Simulation summary

Formula & Space group & Case & Functional & Remark & Result \\
\hline
beta-cristobalite SiO2 & I-42d & substitutional Fe impurity at the Si site, 1 in 8 & DFT-HSE06 & - & lattice constant a 5.087 Å; c-axis lattice parameter 7.175 Å; average distance from the impurity site to the 4 nearest atoms 1.753 Å; relative variation of the volume per atom 0.676 % \\
TiTa4NbC6 & Pmm2 & substitutional Sc impurity at the Ti site, 1 in 4 & DFT-r2SCAN & - & lattice constant a 3.150 Å; b-axis lattice constant 4.457 Å; c-axis lattice parameter 9.446 Å; average distance from the impurity site to the 6 nearest atoms 2.260 Å; relative variation of the volume per atom 0.624 % \\
Ru2PtAl3 & Cmmm & substitutional Ni impurity at the Al site (14-fold site), 1 in 12 & DFT-r2SCAN & - & lattice constant a 4.188 Å; b-axis lattice constant 12.58 Å; c-axis lattice parameter 3.048 Å; average distance from the impurity site to the 14 nearest atoms 2.745 Å; relative variation of the volume per atom -0.708 % \\
PbSi3C2Ge2 & Fmm2 & - & DFT-r2SCAN & doubtful: the k-mesh, or the interpolation on it, may be too coarse & lattice constant a 6.461 Å; b-axis lattice constant 7.879 Å \\
HgAl2S4 & I-4 & Ge substituting for Al (site 2 of 2), 1 in 16 & DFT-r2SCAN & - & lattice constant a 5.580 Å; c-axis lattice parameter 10.28 Å; average distance from the impurity site to the 4 nearest atoms 2.401 Å; relative variation of the volume per atom 0.405 % \\
In3Al2N3P2 & Cm & Zn substituting for In (site 2 of 3), 1 in 9 & DFT-r2SCAN & - & lattice constant a 18.49 Å; b-axis lattice constant 3.506 Å; c-axis lattice parameter 5.204 Å; average distance from the impurity site to the 4 nearest atoms 2.196 Å; relative variation of the volume per atom -2.122 % \\
AlPSiS & - & free-standing 2D crystal & DFT-r2SCAN & - & lattice constant a 3.559 Å; out-of-plane distance between the outermost atoms 4.468 Å \\
PbO2 & Pnma & - & DFT-r2SCAN & - & lattice constant a 8.101 Å; b-axis lattice constant 3.521 Å; c-axis lattice parameter 5.642 Å \\